Calculated properties

α-cristobalite SiO2(101) slab with single (Q3) silanols at a coverage of 4.9 nm⁻², O atom (in C6H19AlHfN3O2; bonded to H and Al; accepting an H bond from O) of the adsorbed product of the step Al-O-H* + Hf(NMe2)4 → Al-O-Hf(NMe2)3* + HNMe2 (earlier: AlMe3 monomer binds at O-H and loses Me as CH4, then H2O replaces the grafted group's Me with OH, releasing CH4 (twice)), adsorption density 0.61 nm⁻² by r2SCAN on r2SCAN+rVV10 geometries (remark: the product may have lower forms) -> Bader charge of O (ground state) -1.44 e, Bader charge of O (with the core hole, counting its charge) -0.83 e, adsorbate's gain of Bader electrons with the core hole (which overstates the charge transfer) 0.11